Crystal	Symmetry	Method	Result
tetragonal Rh$_3$Ti$_2$Y	P4/mmm	r2SCAN	average Bader charge of Y 1.50 e; average Bader charge of Ti 1.50 e; average Bader charge of Rh -1.50 e
NiTiSnS3	P21/m	r2SCAN	average Bader charge of Ni 0.22 e; average Bader charge of Ti 1.80 e; average Bader charge of Sn 0.97 e; average Bader charge of S -1.00 e
orthorhombic InZn$_2$Mg$_6$	Immm	r2SCAN	average Bader charge of Mg 1.33 e; average Bader charge of Zn -2.53 e; average Bader charge of In -2.94 e
rhombohedral Au$_4$MgSc$_2$Ca	R-3m	r2SCAN	average Bader charge of Ca 1.38 e; average Bader charge of Sc 1.64 e; average Bader charge of Mg 1.60 e; average Bader charge of Au -1.57 e
AuGaSi	C2/m	r2SCAN	average Bader charge of Au -1.04 e; average Bader charge of Ga 0.53 e; average Bader charge of Si 0.51 e
monoclinic Ce$_3$N$_2$Te$_2$	C2/m	r2SCAN	average Bader charge of Ce 1.84 e; average Bader charge of N -1.59 e; average Bader charge of Te -1.17 e
tetragonal PdRuLa$_2$N	P4/mmm	r2SCAN	average Bader charge of La 1.53 e; average Bader charge of Ru -0.30 e; average Bader charge of Pd -1.28 e; average Bader charge of N -1.48 e
monoclinic BiYO$_3$	C2/m	r2SCAN	average Bader charge of Y 2.21 e; average Bader charge of Bi 1.87 e; average Bader charge of O -1.36 e
monoclinic IrCo$_2$Sr$_3$O$_9$	C2	r2SCAN+U	average Bader charge of Sr 1.65 e; average Bader charge of Co 1.73 e; average Bader charge of Ir 2.24 e; average Bader charge of O -1.18 e
monoclinic Ag$_3$CrP$_2$O$_8$	C2/m	r2SCAN+U	average Bader charge of Ag 0.70 e; average Bader charge of Cr 2.00 e; average Bader charge of P 3.87 e; average Bader charge of O -1.48 e
NbV5Mo6	Immm	r2SCAN	average Bader charge of Nb 0.48 e; average Bader charge of V 0.65 e; average Bader charge of Mo -0.62 e
monoclinic Ag$_2$SrSiF$_8$	P2/m	r2SCAN	average Bader charge of Ag 0.80 e; average Bader charge of Sr 1.75 e; average Bader charge of Si 3.41 e; average Bader charge of F -0.84 e
orthorhombic Cm$_2$Ni$_2$Cu	Immm	r2SCAN	average Bader charge of Cm 1.06 e; average Bader charge of Ni -0.80 e; average Bader charge of Cu -0.52 e
monoclinic ZrNi$_2$Te$_3$	C2/m	r2SCAN	average Bader charge of Ni 0.00 e; average Bader charge of Zr 1.67 e; average Bader charge of Te -0.56 e
Ba2MgAl	Cmcm	r2SCAN	average Bader charge of Ba 0.95 e; average Bader charge of Mg 0.54 e; average Bader charge of Al -2.44 e
In3VO7	Cmcm	r2SCAN	average Bader charge of In 1.97 e; average Bader charge of V 2.40 e; average Bader charge of O -1.19 e